Calculated properties

Task: estimate the ωB97M-V//ωB97X-D3(BJ) result for electron-impact ion-pair formation from the gas-phase Pt(CO)2–tetrahydrofuran adduct, giving Pt(CO)2⁻ and the THF radical cation with the electron scattered (thf: tetrahydrofuran) (remark: not checked against measurements).
Answer: thermochemical onset at 0 K 8.68 eV

Q: What does r2SCAN-D4//ωB97X-D3(BJ) give for the gas-phase dissociative electron attachment e⁻ + Cu(nacnac)(PF3) → Cu(nacnac) + PF3⁻ (nacnac: N,N'-dimethyl-2,4-pentanediiminato) (remark: not checked against measurements)?
A: The thermochemical onset at 0 K is 1.78 eV.

Q: What does PBE0-D3(BJ)//ωB97X-D3(BJ) give for the gas-phase dissociative electron attachment e⁻ + BMe2(CH2Ph) → BMe(CH2Ph) + CH3⁻ (remark: not checked against measurements)?
A: The thermochemical onset at 0 K is 4.39 eV.

Task: estimate the PBE0-D3(BJ)//ωB97X-D3(BJ) result for the gas-phase dissociative ionization e⁻ + CoCp(CO)(OH2) → CoCp(OH2) + CO⁺ + 2 e⁻ (remark: not checked against measurements; a ground state's spin is unsure).
Answer: thermochemical onset at 0 K 15.54 eV

Q: What does r2SCAN-D4//ωB97X-D3(BJ) give for the gas-phase ion-pair formation e⁻ + W(CO)4(py) → W(CO)3(py)⁻ + CO⁺ + e⁻ (py: pyridine) (remark: not checked against measurements)?
A: The thermochemical onset at 0 K is 13.94 eV.

Q: What does r2SCAN-D4//ωB97X-D3(BJ) give for the gas-phase ion-pair formation e⁻ + CrCp(CO)(NO) → Cr(CO)(NO)⁺ + Cp⁻ + e⁻ (remark: not checked against measurements)?
A: The thermochemical onset at 0 K is 9.69 eV.

Q: What does ωB97M-V//ωB97X-D3(BJ) give for the gas-phase ion-pair formation e⁻ + PtCp2 → PtCp⁺ + Cp⁻ + e⁻ (remark: not checked against measurements; a ground state's spin is unsure)?
A: The thermochemical onset at 0 K is 8.65 eV.

Task: estimate the B2GP-PLYP-D3(BJ)//ωB97X-D3(BJ) result for the gas-phase dissociative ionization e⁻ + CoCp(PMe3) → CoCp + PMe3⁺ + 2 e⁻ (remark: not checked against measurements).
Answer: thermochemical onset at 0 K 9.83 eV

Q: What does B2GP-PLYP-D3(BJ)//ωB97X-D3(BJ) give for the gas-phase dissociative electron attachment e⁻ + Co(CO)2(NO)(SMe2) → Co(CO)2(SMe2) + NO⁻ (remark: not checked against measurements; spin-contaminated)?
A: The thermochemical onset at 0 K is 1.89 eV.

Q: What does B2GP-PLYP-D3(BJ)//ωB97X-D3(BJ) give for the gas-phase dissociative ionization e⁻ + Hf(SiCl3)(NMe2)3 → Hf(NMe2)3⁺ + SiCl3 + 2 e⁻ (remark: not checked against measurements)?
A: The thermochemical onset at 0 K is 8.86 eV.

Q: What does PBE0-D3(BJ)//ωB97X-D3(BJ) give for the gas-phase ion-pair formation e⁻ + CrO2(OH)(OtBu) → CrO2(OtBu)⁺ + OH⁻ + e⁻ (remark: not checked against measurements)?
A: The thermochemical onset at 0 K is 11.20 eV.

Task: estimate the B2GP-PLYP-D3(BJ)//ωB97X-D3(BJ) result for the gas-phase dissociative electron attachment e⁻ + Ti(SiMe3)(OMe)3 → Ti(SiMe3)(OMe)2⁻ + OCH3 (remark: not checked against measurements).
Answer: thermochemical onset at 0 K 4.10 eV

Q: What does r2SCAN-D4//ωB97X-D3(BJ) give for the gas-phase dissociative ionization e⁻ + Sn(hmds)(OH) → Sn(OH)⁺ + hmds + 2 e⁻ (hmds: bis(trimethylsilyl)amido) (remark: not checked against measurements)?
A: The thermochemical onset at 0 K is 10.12 eV.

Q: What does CCSD(T)//ωB97X-D3(BJ) give for the gas-phase dissociative electron attachment e⁻ + Sn(OMe)4 → Sn(OMe)3⁻ + OCH3 (remark: not checked against measurements)?
A: The thermochemical onset at 0 K is 0.12 eV.

Task: estimate the ωB97M-V//ωB97X-D3(BJ) result for the gas-phase dissociative electron attachment e⁻ + SeH(hmds) → Se(hmds) + H⁻ (hmds: bis(trimethylsilyl)amido) (remark: not checked against measurements).
Answer: thermochemical onset at 0 K 2.04 eV

Q: What does r2SCAN-D4//ωB97X-D3(BJ) give for electron-impact ion-pair formation from the gas-phase Co(CO)2(NO)–tetrahydrofuran adduct, giving Co(CO)2(NO)⁻ and the THF radical cation with the electron scattered (thf: tetrahydrofuran) (remark: not checked against measurements)?
A: The thermochemical onset at 0 K is 7.73 eV.

Task: estimate the r2SCAN-D4//ωB97X-D3(BJ) result for electron ionization of gaseous Fe(CO)4(PF3) with neutral loss of Fe(CO)3(PF3) to leave CO⁺ and 2 free electrons (remark: not checked against measurements; the double hybrid and the other functionals disagree; a ground state's spin is unsure).
Answer: thermochemical onset at 0 K 15.74 eV

Task: estimate the r2SCAN-D4//ωB97X-D3(BJ) result for the gas-phase dissociative ionization e⁻ + Hf(NMe2)3(OAc) → Hf(NMe2)3⁺ + OAc + 2 e⁻ (remark: not checked against measurements).
Answer: thermochemical onset at 0 K 10.73 eV

Q: What does CCSD(T)//ωB97X-D3(BJ) give for electron-attachment-induced OH loss from gas-phase MoCl5(OH) giving MoCl5⁻ (remark: not checked against measurements; some of this molecule's thresholds have a large triples correction)?
A: The thermochemical onset at 0 K is -2.16 eV.

Q: What does r2SCAN-D4//ωB97X-D3(BJ) give for the gas-phase ion-pair formation e⁻ + SnMe(NMe2)2 → SnMe(NMe2)⁻ + NMe2⁺ (rearranged) + e⁻ (remark: not checked against measurements)?
A: The thermochemical onset at 0 K is 6.47 eV.

Q: What does r2SCAN-D4//ωB97X-D3(BJ) give for the gas-phase dissociative electron attachment e⁻ + Cu(nacnac)(CNMe) → Cu(CNMe) + nacnac⁻ (CNMe: methyl isocyanide, nacnac: N,N'-dimethyl-2,4-pentanediiminato) (remark: not checked against measurements)?
A: The thermochemical onset at 0 K is 2.74 eV.

Task: estimate the B2GP-PLYP-D3(BJ)//ωB97X-D3(BJ) result for the gas-phase dissociative ionization e⁻ + Se(NMe2)2 → Se(NMe2) + NMe2⁺ (rearranged) + 2 e⁻ (remark: not checked against measurements).
Answer: thermochemical onset at 0 K 7.51 eV

Q: What does ωB97M-V//ωB97X-D3(BJ) give for the gas-phase ion-pair formation e⁻ + SnCl(NMe2)2 → SnCl(NMe2)⁻ + NMe2⁺ (rearranged) + e⁻ (remark: not checked against measurements)?
A: The thermochemical onset at 0 K is 5.53 eV.

Task: estimate the PBE0-D3(BJ)//ωB97X-D3(BJ) result for the gas-phase ion-pair formation e⁻ + Hf(NiPr2)(OMe)3 → Hf(OMe)3⁻ + NiPr2⁺ (rearranged) + e⁻ (remark: not checked against measurements).
Answer: thermochemical onset at 0 K 8.17 eV

Q: What does CCSD(T)//ωB97X-D3(BJ) give for the gas-phase ion-pair formation e⁻ + BMe2(NC4H8) → BMe(NC4H8)⁺ + CH3⁻ + e⁻ (ligand: pyrrolidino) (remark: not checked against measurements)?
A: The thermochemical onset at 0 K is 9.86 eV.

Q: What does CCSD(T)//ωB97X-D3(BJ) give for the gas-phase dissociative electron attachment e⁻ + PMe2(SiMe3) → PMe(SiMe3)⁻ + CH3 (remark: not checked against measurements)?
A: The thermochemical onset at 0 K is 1.62 eV.

Q: What does B2GP-PLYP-D3(BJ)//ωB97X-D3(BJ) give for the gas-phase dissociative ionization e⁻ + ScCl2(NMe2) → ScCl2⁺ + NMe2 + 2 e⁻ (remark: not checked against measurements)?
A: The thermochemical onset at 0 K is 11.13 eV.

Task: estimate the B2GP-PLYP-D3(BJ)//ωB97X-D3(BJ) result for the gas-phase dissociative ionization e⁻ + Co(EtCp)F → CoF⁺ + EtCp + 2 e⁻ (remark: not checked against measurements).
Answer: thermochemical onset at 0 K 12.16 eV

Q: What does ωB97M-V//ωB97X-D3(BJ) give for the gas-phase dissociative electron attachment e⁻ + Pt(MeCp)HMe2 → Pt(MeCp)Me2 + H⁻ (remark: not checked against measurements)?
A: The thermochemical onset at 0 K is 2.09 eV.

Q: What does B2GP-PLYP-D3(BJ)//ωB97X-D3(BJ) give for the gas-phase dissociative electron attachment e⁻ + Cr(CO)4(CNMe) → Cr(CO)4⁻ + CNMe (CNMe: methyl isocyanide) (remark: not checked against measurements; spin-contaminated)?
A: The thermochemical onset at 0 K is 0.38 eV.

Q: What does r2SCAN-D4//ωB97X-D3(BJ) give for the gas-phase dissociative ionization e⁻ + SbMe2(NEt2) → SbMe2 + NEt2⁺ (rearranged) + 2 e⁻ (remark: not checked against measurements)?
A: The thermochemical onset at 0 K is 7.18 eV.

Task: estimate the PBE0-D3(BJ)//ωB97X-D3(BJ) result for the gas-phase dissociative electron attachment e⁻ + MgCp(CF3) → MgCp⁻ + CF3 (remark: not checked against measurements).
Answer: thermochemical onset at 0 K 1.85 eV